CaNi$_{2}$Ga$_{2}$ in I4/mmm, neutral V$_\text{Ni}$, 25 atoms per supercell | r2SCAN | average outward relaxation of the first-neighbor shell around the defect 0.016 Å | largest displacement of a host atom 0.210 Å
ordered SrRhGe$_{0.5}$Si$_{0.5}$ in P4mm, neutral V$_\text{Rh}$, 24 atoms per supercell | r2SCAN | average outward relaxation of the first-neighbor shell around the defect -0.213 Å | largest displacement of a host atom 0.296 Å
BaGaSnSb3 in P21/m, neutral Sb vacancy (next to 3 Sn), 24-atom cell | r2SCAN | average outward relaxation of the first-neighbor shell around the defect -0.255 Å | largest displacement of a host atom 0.601 Å
Sc4As3Se in Cmmm, neutral Se vacancy, 32-atom cell | r2SCAN | average outward relaxation of the first-neighbor shell around the defect 0.014 Å | largest displacement of a host atom 0.017 Å